First-principles data

Task: estimate the DFT (LDA) result for a neutral Sn-on-Pt antisite in SnPtO4 [P2/m] (24-atom cell, from the pure elements) (remark: doubtful: it includes the strain energy of another functional's geometry).
Answer: formation energy -3.78 eV

Q: What does DFT (LDA) give for a neutral iridium antisite on the indium site (Ir_In) in Sr₂Ir₂InSi [P4mm] (24-atom host supercell, chemical potentials taken from the elemental phases) (remark: doubtful: it includes the strain energy of another functional's geometry)?
A: The formation energy is 1.62 eV.

Q: What does DFT (LDA) give for a neutral H interstitial in La3AlO [Pm-3m] (40-atom cell, from the pure elements) (remark: doubtful: it includes the strain energy of another functional's geometry)?
A: The formation energy is -0.47 eV.

Q: What does DFT (PBEsol) give for a neutral missing aluminum atom (v_Al) (12-fold site) in ZrCu₄Al₈ [Immm] (26-atom host supercell, chemical potentials taken from the elemental phases)?
A: The formation energy is 0.15 eV.

Task: estimate the hybrid DFT (HSE06) result for a neutral silicon antisite on the palladium site (Si_Pd) in CaPd₂SiP [I4mm] (25-atom host supercell, chemical potentials taken from the elemental phases) (remark: doubtful: it includes the strain energy of another functional's geometry).
Answer: formation energy 1.89 eV

Task: estimate the SG4 result for a neutral palladium antisite on the gold site (Pd_Au) in Sc₄RhPd₂Au [R3̄m] (32-atom host supercell, chemical potentials taken from the elemental phases) (remark: doubtful: it includes the strain energy of another functional's geometry).
Answer: formation energy -0.07 eV

Q: What does r2SCAN+D3(BJ)-ATM give for a neutral missing magnesium atom (v_Mg) (site 2 of 3) in Mg₅Ta₃N₈ [R3̄m] (32-atom host supercell, chemical potentials taken from the elemental phases)?
A: The formation energy is 3.26 eV.

Task: estimate the r2SCAN-L result for a neutral Fe-on-Al antisite in FeAlO4 [I41md] (36-atom cell, from the pure elements) (remark: not the ground state; doubtful: it includes the strain energy of another functional's geometry).
Answer: formation energy 3.73 eV

Q: What does hybrid DFT (HSE06) give for a neutral missing selenium atom (v_Se) (site 3 of 4) in PbCd₅Se₆ [R3] (24-atom host supercell, chemical potentials taken from the elemental phases)?
A: The formation energy is 2.69 eV.

Q: What does DFT (r2SCAN) give for a neutral missing gallium atom (v_Ga) in Ir₂Ga [P2/m] (Ga-rich limit, 24-atom supercell)?
A: The formation energy is 2.49 eV.

Task: estimate the DFT (PBEsol) result for a neutral Na-on-Hg antisite in NaHgSe [C2/m] (24-atom cell, from the pure elements).
Answer: formation energy -0.12 eV

Task: estimate the hybrid DFT (HSE06) result for a neutral P interstitial in RhPO5 [C2/c] (28-atom cell, from the pure elements) (remark: doubtful: it includes the strain energy of another functional's geometry).
Answer: formation energy -6.80 eV

Q: What does mBEEF give for a neutral missing rhodium atom (v_Rh) in Rh₂AuIn [P4/mmm] (32-atom host supercell, chemical potentials taken from the elemental phases) (remark: doubtful: it includes the strain energy of another functional's geometry)?
A: The formation energy is 0.01 eV.

Q: What does DFT (PBEsol) give for a neutral missing cesium atom (v_Cs) (site 1 of 2) in Cs₃RhF₆ [R3̄] (30-atom host supercell, chemical potentials taken from the elemental phases)?
A: The formation energy is 3.20 eV.

Task: estimate the DFT (PBEsol) result for a neutral missing hafnium atom (Va_Hf) in HfTaV₂Ge₂ [P4mm] (24-atom host supercell, chemical potentials taken from the elemental phases).
Answer: formation energy 3.62 eV

Q: What does hybrid DFT (HSE06) give for a neutral zirconium antisite on the silver site (Zr_Ag) in Zr₂AuAg [P4mm] (32-atom host supercell, chemical potentials taken from the elemental phases) (remark: doubtful: it includes the strain energy of another functional's geometry)?
A: The formation energy is 1.45 eV.

Q: What does rev-vdW-DF2 give for a neutral missing rhodium atom (v_Rh) in Ca₄RhPd₃ [P4/mmm] (32-atom host supercell, chemical potentials taken from the elemental phases) (remark: doubtful: it includes the strain energy of another functional's geometry)?
A: The formation energy is 0.06 eV.

Q: What does DFT (PBEsol) give for a neutral missing cesium atom (v_Cs) in Cs₂AuBi [Cmcm] (32-atom host supercell, chemical potentials taken from the elemental phases) (remark: doubtful)?
A: The formation energy is 1.33 eV.

Task: estimate the PET-OMat-S (machine-learned potential) result for a neutral missing cadmium atom (v_Cd) (site 1 of 3) in MgCd₆ZnSe₈ [P4̄2m] (32-atom host supercell, chemical potentials taken from the elemental phases).
Answer: formation energy 3.32 eV

Task: estimate the MS-B86bl result for a neutral missing silicon atom (v_Si) in Zr₃Co₄Ge₂Si₂ [Immm] (33-atom host supercell, chemical potentials taken from the elemental phases) (remark: doubtful: it includes the strain energy of another functional's geometry).
Answer: formation energy 4.12 eV

Q: What does DFT (r2SCAN) give for a neutral missing lithium atom (v_Li) (site 3 of 3) in Li₂US₃ [C2/m] (36-atom host supercell, chemical potentials taken from the elemental phases) (remark: doubtful: it includes the strain energy of another functional's geometry)?
A: The formation energy is 2.21 eV.

Task: estimate the SevenNet-l3i5 (machine-learned potential) result for a neutral H interstitial in InCdGaF6 [P312] (27-atom cell, from the pure elements).
Answer: formation energy 1.45 eV

Task: estimate the DFT (PBEsol) result for a neutral missing ruthenium atom (v_Ru) (site 5 of 5) in Ru₅Rh [C2/m] (Rh-rich limit, 36-atom supercell).
Answer: formation energy 3.09 eV

Task: estimate the DFT (PBEsol) result for a neutral missing oxygen atom (v_O) (site 2 of 2) in yttrium scandate [R3] (30-atom host supercell, chemical potentials taken from the elemental phases).
Answer: formation energy 6.60 eV